First-principles data

compound; symmetry; theory; result
Ca2NiPtSn4; Amm2; DFT (r2SCAN); "5p-projected electron count per Sn site in the occupied bands 3.0; DOS-weighted average of E − EF over occupied Sn 5p states -3.28 eV"
trigonal dicesium plutonium hexachloride; P-3m1, no. 164; r2SCAN+U; "5p-projected electron count per Cs site in the occupied bands 6.0; barycentre of the filled part of the Cs 5p band referenced to the valence band edge Ev -6.18 eV; 6d-projected electron count per Pu site in the occupied bands 2.3; 5f-projected electron count per Pu site in the occupied bands 4.8; barycentre of the filled part of the Pu 5f band referenced to the valence band edge Ev -1.54 eV; 3p-projected electron count per Cl site in the occupied bands 5.4"
orthorhombic Y2Ag2Si3; Cmcm, no. 63; DFT (r2SCAN); "4d-projected electron count per Y site in the occupied bands 2.2; DOS-weighted average of E − EF over occupied Y 4d states -2.83 eV; 4d-projected electron count per Ag site in the occupied bands 9.7; DOS-weighted average of E − EF over occupied Ag 4d states -5.98 eV; 3p-projected electron count per Si site in the occupied bands 3.2; DOS-weighted average of E − EF over occupied Si 3p states -3.69 eV"
orthorhombic UFe2B6; Immm, no. 71; DFT (r2SCAN); "6d-projected electron count per U site in the occupied bands 2.4; DOS-weighted average of E − EF over occupied U 6d states -4.99 eV; 5f-projected electron count per U site in the occupied bands 3.1; DOS-weighted average of E − EF over occupied U 5f states -0.86 eV; 3d-projected electron count per Fe site in the occupied bands 6.7; DOS-weighted average of E − EF over occupied Fe 3d states -3.07 eV"
orthorhombic Ce2Br5F2; Cmmm, no. 65; r2SCAN+U; "2p-projected electron count per F site in the occupied bands 5.4; DOS-weighted average of E − EF over occupied F 2p states -4.94 eV"
monoclinic C10H11ClO4S; P21, no. 4; r2SCAN+rVV10; "2p-projected electron count per C site in the occupied bands 2.8; barycentre of the filled part of the C 2p band referenced to the valence band edge Ev -4.37 eV; 1s-projected electron count per H site in the occupied bands 0.7; barycentre of the filled part of the H 1s band referenced to the valence band edge Ev -5.00 eV; 2p-projected electron count per O site in the occupied bands 4.6; barycentre of the filled part of the O 2p band referenced to the valence band edge Ev -3.45 eV"
rhombohedral SrSc2Mg9; R-3m, no. 166; DFT (r2SCAN); "3d-projected electron count per Sc site in the occupied bands 1.9; DOS-weighted average of E − EF over occupied Sc 3d states -0.81 eV"
orthorhombic NiCuZn2; Cmmm, no. 65; DFT (r2SCAN); "3d-projected electron count per Ni site in the occupied bands 9.1; DOS-weighted average of E − EF over occupied Ni 3d states -1.77 eV; 3d-projected electron count per Cu site in the occupied bands 9.8; DOS-weighted average of E − EF over occupied Cu 3d states -3.52 eV; 3d-projected electron count per Zn site in the occupied bands 10; DOS-weighted average of E − EF over occupied Zn 3d states -7.65 eV"
orthorhombic Y2RhCuGa4; Amm2, no. 38; DFT (r2SCAN); "4s-projected electron count per Ga site in the occupied bands 1.1; DOS-weighted average of E − EF over occupied Ga 4s states -6.67 eV; 4p-projected electron count per Ga site in the occupied bands 2.3; DOS-weighted average of E − EF over occupied Ga 4p states -2.90 eV"
hexagonal NbWIr6; P-6m2, no. 187; DFT (r2SCAN); "4d-projected electron count per Nb site in the occupied bands 4.2; DOS-weighted average of E − EF over occupied Nb 4d states -3.76 eV; 5d-projected electron count per W site in the occupied bands 4.8; DOS-weighted average of E − EF over occupied W 5d states -3.91 eV; 5d-projected electron count per Ir site in the occupied bands 7.8; DOS-weighted average of E − EF over occupied Ir 5d states -3.96 eV"
triclinic HgAsP; P1, no. 1; DFT (r2SCAN); "3p-projected electron count per P site in the occupied bands 3.5; barycentre of the filled part of the P 3p band referenced to the valence band edge Ev -3.69 eV"
monoclinic La2NiPt6Ge; C2/m, no. 12; DFT (r2SCAN); "5d-projected electron count per La site in the occupied bands 1.9; DOS-weighted average of E − EF over occupied La 5d states -3.04 eV; 4f-projected electron count per La site in the occupied bands 0.2; DOS-weighted average of E − EF over occupied La 4f states -2.19 eV; 3d-projected electron count per Ni site in the occupied bands 8.8; DOS-weighted average of E − EF over occupied Ni 3d states -1.50 eV"
monoclinic C17H17N3Zn; C2/c, no. 15; r2SCAN+rVV10; "2p-projected electron count per N site in the occupied bands 3.4; barycentre of the filled part of the N 2p band referenced to the valence band edge Ev -4.66 eV; 1s-projected electron count per H site in the occupied bands 0.7; barycentre of the filled part of the H 1s band referenced to the valence band edge Ev -6.51 eV; 3d-projected electron count per Zn site in the occupied bands 9.9; barycentre of the filled part of the Zn 3d band referenced to the valence band edge Ev -4.39 eV"
monoclinic SrAu2Sn3; C2/m, no. 12; DFT (r2SCAN); "5d-projected electron count per Au site in the occupied bands 9.6; DOS-weighted average of E − EF over occupied Au 5d states -5.02 eV; 5s-projected electron count per Sn site in the occupied bands 1.7; DOS-weighted average of E − EF over occupied Sn 5s states -7.16 eV; 5p-projected electron count per Sn site in the occupied bands 2.8; DOS-weighted average of E − EF over occupied Sn 5p states -3.04 eV"
hexagonal CoSn8; P-62m, no. 189; DFT (r2SCAN); "3d-projected electron count per Co site in the occupied bands 8.1; DOS-weighted average of E − EF over occupied Co 3d states -1.49 eV; 5s-projected electron count per Sn site in the occupied bands 1.6; DOS-weighted average of E − EF over occupied Sn 5s states -6.67 eV; 5p-projected electron count per Sn site in the occupied bands 2.4; DOS-weighted average of E − EF over occupied Sn 5p states -3.39 eV"
tetragonal Y5Sb4Se; I4/mmm, no. 139; r2SCAN+rVV10; "4p-projected electron count per Se site in the occupied bands 4.7; DOS-weighted average of E − EF over occupied Se 4p states -4.73 eV"
monoclinic Cs2Ra2O3; P21/c, no. 14; r2SCAN+rVV10; "5p-projected electron count per Cs site in the occupied bands 5.9; barycentre of the filled part of the Cs 5p band referenced to the valence band edge Ev -8.83 eV; 2p-projected electron count per O site in the occupied bands 5.4; barycentre of the filled part of the O 2p band referenced to the valence band edge Ev -1.17 eV"
hexagonal CeMgTl; P-62m, no. 189; DFT (r2SCAN); "5d-projected electron count per Ce site in the occupied bands 2.1; DOS-weighted average of E − EF over occupied Ce 5d states -1.76 eV; 4f-projected electron count per Ce site in the occupied bands 1.2; DOS-weighted average of E − EF over occupied Ce 4f states -0.49 eV; 6s-projected electron count per Tl site in the occupied bands 1.4; DOS-weighted average of E − EF over occupied Tl 6s states -6.99 eV"
AgInZrBr6; P-31c; r2SCAN+rVV10; "4p-projected electron count per Br site in the occupied bands 5.4; barycentre of the filled part of the Br 4p band referenced to the valence band edge Ev -2.92 eV"
trigonal LaFeTeO6; P-31c, no. 163; r2SCAN+U; "5s-projected electron count per Te site in the occupied bands 0.7; barycentre of the filled part of the Te 5s band referenced to the valence band edge Ev -9.26 eV; 5p-projected electron count per Te site in the occupied bands 1.2; barycentre of the filled part of the Te 5p band referenced to the valence band edge Ev -5.31 eV; 2p-projected electron count per O site in the occupied bands 5.0; barycentre of the filled part of the O 2p band referenced to the valence band edge Ev -2.53 eV"
KFeF4; Pnma; r2SCAN+U; "3p-projected electron count per K site in the occupied bands 6.0; barycentre of the filled part of the K 3p band referenced to the valence band edge Ev -9.73 eV; 3d-projected electron count per Fe site in the occupied bands 5.5; barycentre of the filled part of the Fe 3d band referenced to the valence band edge Ev -5.14 eV; 2p-projected electron count per F site in the occupied bands 5.7; barycentre of the filled part of the F 2p band referenced to the valence band edge Ev -2.15 eV"
rhombohedral BiFe2InO6; R3, no. 146; r2SCAN+U; "6s-projected electron count per Bi site in the occupied bands 1.8; barycentre of the filled part of the Bi 6s band referenced to the valence band edge Ev -8.42 eV; 6p-projected electron count per Bi site in the occupied bands 1.3; barycentre of the filled part of the Bi 6p band referenced to the valence band edge Ev -4.12 eV; 3d-projected electron count per Fe site in the occupied bands 5.7; barycentre of the filled part of the Fe 3d band referenced to the valence band edge Ev -5.97 eV"
orthorhombic LaZr4N6; Cmcm, no. 63; DFT (r2SCAN); "2p-projected electron count per N site in the occupied bands 4.1; DOS-weighted average of E − EF over occupied N 2p states -4.18 eV"
orthorhombic AuP3; Pmmn, no. 59; DFT (r2SCAN); "5d-projected electron count per Au site in the occupied bands 9.5; DOS-weighted average of E − EF over occupied Au 5d states -5.12 eV; 3p-projected electron count per P site in the occupied bands 3.5; DOS-weighted average of E − EF over occupied P 3p states -5.11 eV"
NASICON-type Na4Hf2Ge3O12; -; DFT (r2SCAN); "5d-projected electron count per Hf site in the occupied bands 1.7; barycentre of the filled part of the Hf 5d band referenced to the valence band edge Ev -2.97 eV; 4s-projected electron count per Ge site in the occupied bands 0.5; barycentre of the filled part of the Ge 4s band referenced to the valence band edge Ev -6.64 eV; 4p-projected electron count per Ge site in the occupied bands 1.0; barycentre of the filled part of the Ge 4p band referenced to the valence band edge Ev -3.64 eV"
monoclinic BiCu2O3; C2/m, no. 12; r2SCAN+U; "6s-projected electron count per Bi site in the occupied bands 1.8; DOS-weighted average of E − EF over occupied Bi 6s states -9.39 eV; 6p-projected electron count per Bi site in the occupied bands 1.4; DOS-weighted average of E − EF over occupied Bi 6p states -4.74 eV; 3d-projected electron count per Cu site in the occupied bands 9.5; DOS-weighted average of E − EF over occupied Cu 3d states -3.60 eV"
tetragonal CoTaNbO6; P42nm, no. 102; r2SCAN+U; "3d-projected electron count per Co site in the occupied bands 7.1; barycentre of the filled part of the Co 3d band referenced to the valence band edge Ev -2.35 eV; 5d-projected electron count per Ta site in the occupied bands 2.3; barycentre of the filled part of the Ta 5d band referenced to the valence band edge Ev -4.33 eV; 4d-projected electron count per Nb site in the occupied bands 2.4; barycentre of the filled part of the Nb 4d band referenced to the valence band edge Ev -4.34 eV"
monoclinic LiTl2AcCl6; P21/c, no. 14; r2SCAN+rVV10; "6s-projected electron count per Tl site in the occupied bands 1.9; barycentre of the filled part of the Tl 6s band referenced to the valence band edge Ev -2.73 eV; 6p-projected electron count per Tl site in the occupied bands 0.7; 6d-projected electron count per Ac site in the occupied bands 1.6; 5f-projected electron count per Ac site in the occupied bands 0.5; barycentre of the filled part of the Ac 5f band referenced to the valence band edge Ev -1.55 eV"
monoclinic Fe3Si2O8; P21/c, no. 14; r2SCAN+U; "3d-projected electron count per Fe site in the occupied bands 5.8; barycentre of the filled part of the Fe 3d band referenced to the valence band edge Ev -5.70 eV; 3p-projected electron count per Si site in the occupied bands 0.9; barycentre of the filled part of the Si 3p band referenced to the valence band edge Ev -5.73 eV; 2p-projected electron count per O site in the occupied bands 5.2; barycentre of the filled part of the O 2p band referenced to the valence band edge Ev -4.30 eV"
triclinic ZnGa2Te3S; P1, no. 1; r2SCAN+rVV10; "3d-projected electron count per Zn site in the occupied bands 10; barycentre of the filled part of the Zn 3d band referenced to the valence band edge Ev -6.92 eV; 4s-projected electron count per Ga site in the occupied bands 1.1; barycentre of the filled part of the Ga 4s band referenced to the valence band edge Ev -7.18 eV; 4p-projected electron count per Ga site in the occupied bands 1.9; 5s-projected electron count per Te site in the occupied bands 1.7"
monoclinic Ag2Au3In2; C2/m, no. 12; DFT (r2SCAN); "4d-projected electron count per Ag site in the occupied bands 9.8; DOS-weighted average of E − EF over occupied Ag 4d states -5.12 eV; 5d-projected electron count per Au site in the occupied bands 9.7; DOS-weighted average of E − EF over occupied Au 5d states -4.78 eV; 5s-projected electron count per In site in the occupied bands 1.3; DOS-weighted average of E − EF over occupied In 5s states -6.00 eV"
triclinic Ca(AsF6)F; P-1, no. 2; DFT (r2SCAN); "4s-projected electron count per As site in the occupied bands 0.6; barycentre of the filled part of the As 4s band referenced to the valence band edge Ev -9.13 eV; 4p-projected electron count per As site in the occupied bands 0.9; barycentre of the filled part of the As 4p band referenced to the valence band edge Ev -5.40 eV; 2p-projected electron count per F site in the occupied bands 5.6; barycentre of the filled part of the F 2p band referenced to the valence band edge Ev -2.18 eV"